Calculated properties

Formula & Case & Functional & Hirshfeld charge on the reacting C atom in the transition state [e] & Hirshfeld charge on the reacting N atom in the transition state [e] & Hirshfeld charge on the reacting O atom in the transition state [e] & Position of the slab's highest filled level on the vacuum scale following the reaction and release of any volatile product [eV] & Lowest unoccupied energy level of the product slab with respect to vacuum, without any gaseous by-product [eV] \\
\hline
α-cristobalite SiO$_{2}$(101) surface with 4.9 single silanol groups/nm² & reaction O-AlEt2* + N2O → O-AlEt(OEt)* + N2 (oxidant's insertion; following O-H* + AlEt3 → O-AlEt2* + C2H6; the grafted Al is bonded to one O and one OH of the surface), A$_{cell}$ = 1.63 nm² & r2SCAN+rVV10 & -0.13 & 0.14 & -0.13 & -6.35 & -1.55 \\